{"formula": "monoclinic HfO₂", "sg": "P2₁/c", "case": "Sn–O defect pair (Sn_Hf–Oᵢ), q = +1, S = 1/2, approximately C1 symmetry", "xc": "PBEsol on HSE06 geometries", "total hafnium spin population [electrons]": -0.01, "total oxygen spin population [electrons]": 1.01, "total tin spin population [electrons]": 0.01}